According to r²SCAN, Co3Cu2Al2 (space group R3m) has a cell length a of 2.618 angstrom and a c-axis lattice parameter of 43.17 angstrom.
At the r²SCAN+rVV10 level, the (110) facet of cubic SnInZn (space group F-43m) (slab thickness = 9.3 Å) (remark: doubtful) shows an electronic DOS in a window of about ±0.2 eV centered on the Fermi energy of 0.447 states/eV per atom.
At the HSE06 level, the Pt_Fe defect in fcc elemental iron (space group Fm-3m) (substitution level 1/27) (remark: doubtful: it includes the strain energy of another functional's geometry) shows a ΔE_sub of -1.3 eV.
At the r²SCAN level, a free-standing 2D crystal of monoclinic Ge2Sb4STe7 (space group Pm) (2 layers thick) (remark: doubtful) shows a work function of 5.6 eV.
According to PBEsol, a (100) slab of In8Zn (~10 Å thick ({110} of the parent cubic lattice), outermost In replaced by Hg) has a computed band gap Eg of 0.0 eV.
At the HISS level, orthorhombic AlBP2 (space group Pmn21) shows a computed band gap Eg of 1.5 eV.
According to LDA, triclinic CdGe2O5 (space group P-1) has a computed widest DOS gap near the Fermi level EF of 1.702 eV and a computed energy gap between occupied and unoccupied states of 1.702 eV.
At the r²SCAN level, orthorhombic Pt2LaMgCa (space group F222) shows a computed band gap Eg of 0.0 eV.
According to r²SCAN+D3(BJ)-ATM, a neutral Te vacancy (site 1 of 4) in HgZn2SeTe2 (space group P1) (24-atom cell, from the pure elements) has an E_f of 1.8 eV.
According to PBEsol, tetragonal AgCo4Se8 (space group I-4m2) has an electronic DOS in a window of about ±0.4 eV centered on the Fermi energy of 0.573 states/eV per atom.
According to MACE-MPA-0 (machine-learned potential), the (010) surface of ScO2 (space group C2/m) (8.4 Å film) has a surface energy of 1.2 J/m2.
According to LDA, the (11-20) facet of trigonal Zn2KRbP2 (space group P-3m1) (slab thickness = 6.1 Å) has a CBM depth below vacuum of 2.7 eV.
At the PBEsol+DMFT level, Y2MnGa8 (space group Cmmm) shows a highest long-lived on-site d-electron moment in the paramagnetic (PM) phase of 1.618 μB and a largest unscreened (instantaneous) d-shell local moment of 2.402 μB.
At the r²SCAN+D3(BJ)-ATM level, the neutral F_i defect in trigonal RbCsTeF6 (space group P3) (27-atom supercell, elemental reference states) shows an E_f of -1.0 eV.
According to PBEsol, tetragonal Au4Sc3 (space group I4/mmm) has a volume per atom of 19 Å^3/atom.
According to r²SCAN, rhombohedral V2O3 (vanadium trioxide) (space group R-3) (remark: doubtful: it relaxed to a cell whose proportions differ from the given one's by over 8%) has a net magnetization of 0.8 Bohr magnetons per atom.
According to PBEsol, the Au_Cd defect in orthorhombic ZrCdTlF7 (space group Cmcm) (substitution level 1/4) has a computed energy gap between occupied and unoccupied states of 0.502 eV.
At the PBEsol+DMFT level, the In_Pt defect in L10 PtCo (dopant: In, 25%) shows a highest long-lived on-site d-electron moment in the paramagnetic (PM) phase of 1.516 μB and a largest unscreened (instantaneous) d-shell local moment of 1.847 μB.
At the BEEF-vdW level, the Mo_Fe defect in rhombohedral Fe3MnSi4 (space group R3) (substitution level 1/12) shows an electronic DOS in a window of about ±0.4 eV centered on the Fermi energy of 0.817 states/eV per atom, a spin polarization ratio near the Fermi energy of -2.28 %, a total spin moment per cell of 0.801 μB and a maximum spin magnetic moment on a single atom of 0.325 μB.
At the LDA level, a (100) slab of NiScC2 (thickness of about 8 Å, with substitution of the outermost Ni by Cu) shows a net magnetization of 0.0 Bohr magnetons per atom.
At the MACE-MPA-0 (machine-learned potential) level, Sc2Ag3Ga2 (space group Cmmm) shows a bulk elastic modulus of 74 GPa.
According to HSE06, the I_S defect (site 2 of 3) in orthorhombic Cu2AgPS4 (space group Pmn21) (substitution level 1/16) has a cell length a of 7.740 angstrom, a cell parameter along the b axis of 6.324 angstrom, a c-axis lattice parameter of 6.396 angstrom, an average bond length at the dopant site (4 nearest neighbors) of 2.714 angstrom and a volume change per atom of 3.527 %.
According to PBEsol, the Y_La defect in tetragonal LaCs3I6 (space group P42/m) (substitution level 1/4) has a computed widest DOS gap near the Fermi level EF of 3.234 eV and a computed energy gap between occupied and unoccupied states of 3.234 eV.
At the HISS level, the (001) facet of monoclinic Ga3ZnLa (space group P21/m) (slab thickness = 22.8 Å) shows a work function of 4.5 eV.
At the HISS level, triclinic Mg2GaInZn4 (space group P-1) shows a volume per atom of 18 Å^3/atom.
At the AM05 level, orthorhombic Ga2CuAu3 (space group Pmmn) shows an electronic DOS in a window of about ±0.4 eV centered on the Fermi energy of 0.317 states/eV per atom.
According to PBEsol, cubic La4SeS3 (space group Pm-3m) has a bulk elastic modulus of 87 GPa.
At the r²SCAN level, YNi3Zn2 (space group Cmmm) shows an electronic DOS in a window of about ±0.4 eV centered on the Fermi energy of 0.585 states/eV per atom.
At the PBEsol level, rhombohedral SnCu2Sr (space group R-3m) shows an elastic stiffness constant C13 of 18.42 GPa, an elastic stiffness constant C33 of 72.33 GPa, an elastic stiffness constant C44 of 18.44 GPa, a Poisson's ratio (Voigt–Reuss–Hill average) of 0.277, a polycrystalline longitudinal elastic wave velocity vl of 3.902 km s⁻¹ and a vt (polycrystal) of 2.168 km s⁻¹.
According to HSE12s, the (001) surface of Pt3Sn4 (space group C2/m) (16.2 Å film) (remark: doubtful: it includes the strain energy of another functional's geometry) has a surface energy of 0.9 J/m2.
According to HSE06, the neutral V_K defect in monoclinic AgKRbP (space group P21/m) (32 atoms per supercell) (remark: doubtful: the k-mesh, or the interpolation on it, may be too coarse) has a computed widest DOS gap near the Fermi level EF of 1.499 eV.
At the LDA level, the neutral V_Sb defect (next to 4 In) in monoclinic GaIn5Sb6 (space group P2) (24-atom supercell, elemental reference states) (remark: doubtful: it includes the strain energy of another functional's geometry) shows an E_f of 2.7 eV.